According to vdW-DF-C09, the (100) surface of MgPb4Se5 (C2/m) (18.3 Å film) has an ionization potential of 4.41 eV. At the r2SCAN level, a neutral vacancy on the cadmium sublattice in CaCdPH (P6₃mc) (32-atom supercell) (remark: doubtful: the moment doesn't fit the electron count, so bands are partly filled on this k-mesh) shows a total spin moment m_s of the cell of 1.451 Bohr magnetons and a largest local spin magnetic moment μ_spin of 0.283 Bohr magnetons. According to vdW-DF-cx, a neutral copper-on-ruthenium antisite in RuCu₂O₅ (C2/m) (32-atom supercell) has a density of states N(E) averaged over approximately E_F ± 0.4 eV of 0.583 states/eV per atom. According to HSE06, the (110) surface of FeRhCoGa (F-43m) (6.2 Å film) has a net magnetization of 1.30 μB/atom.